orthorhombic NbWMo2Se8 (#44) was studied in PET-MAD-S 1.6 (machine-learned potential) (remark: doubtful: it includes the strain energy of another functional's geometry), where its heat of formation equals -0.77 eV atom⁻¹.

Ca2Pb3O8 (C2/m) was studied in r2SCAN, where its heat of formation equals -1.75 eV atom⁻¹.

tetragonal RuPtCuAl6 (#99) was studied in BLYP (remark: doubtful: it includes the strain energy of another functional's geometry), where its heat of formation equals -0.50 eV atom⁻¹.

Within HSE06, orthorhombic La2InTe (#63) (remark: doubtful: it includes the strain energy of another functional's geometry) is found to have a heat of formation of -1.25 eV atom⁻¹.